Simulation summary

Formula, Space group, Functional, Result
HgO, I4/mmm, r2SCAN, "ħω_p 2.62 eV; v_F,rms 3.97 ×10⁵ m/s; interconnect figure of merit ρλ 36.7 ×10⁻¹⁶ Ω m²; minimum plasma frequency 2.06 eV; largest intraband plasma frequency 2.86 eV; ρλ product along the best axis 27.5 ×10⁻¹⁶ Ω m²"
HfMn₁₀Si₂, Cmcm, r2SCAN, D(E_F) with spin-orbit interaction 0.58 per eV per atom; spin-orbit-corrected cohesive energy E_coh 3.83 eV atom⁻¹
Ba₂CaMnN₄, Pbca, r2SCAN, shortest Mn–N bond length 1.72 Å; shortest Ca–N bond length 2.38 Å; shortest Ba–N bond length 2.65 Å
Sc₆Ge₂SbSe₃, C2/m, r2SCAN, ρλ along the worst axis 41.8 ×10⁻¹⁶ Ω m²